DFT results

LDA on r2SCAN+rVV10 geometries run on free-standing HfO2 slab (parent phase: polar orthorhombic Pca21, orientation: (100), cation layers: 6), c as the polar axis, uptake of 2 HCl per surface in a 25 Å² cell (remark: not checked against measurements) finished: surface energy (mean of both faces, relative to the crystal and free HCl at 0 K) = -0.34 J/m2, E_rel w.r.t. monoclinic P21/c bulk and HCl(g) at 0 K = -41.8 meV per cation, energy of the parent bulk crystal relative to the bulk monoclinic (P21/c) phase = 48.6 meV per cation, average adsorption energy E_ads per HCl molecule, referenced to the clean slab (negative if favourable) = -1.779 eV
r2SCAN on r2SCAN+rVV10 geometries run on free-standing (100) slab of monoclinic (P21/c) ZrO2 with 6 cation layers, F substituted for O at 2 F per O, 1 O replaced per 28 Å² on each face (remark: not checked against measurements) finished: surface energy (mean of both faces, relative to the crystal and free HF and H2O at 0 K) = 0.31 J/m2, energy above the monoclinic bulk (space group P21/c), with HF and H2O referenced to the free molecules at 0 K = 88.8 meV per cation, energy of the exchange reaction between the bare film and HF, evolving H2O, per O replaced by 2 F (negative if exothermic) = -2.459 eV, magnitude of the vacuum potential step across the slab = 0.01 eV